Task: estimate the MS2 result for Ca2TaCo4Si3 (calcium tantalum cobalt silicide) [#115] (remark: doubtful: it includes the strain energy of another functional's geometry).
Answer: formation energy -0.31 eV per atom

Q: What does PBEsol give for AlPO2Se2 [P1] (remark: without LO-TO splitting)?
A: The highest zone-center phonon frequency is 1003 cm⁻¹.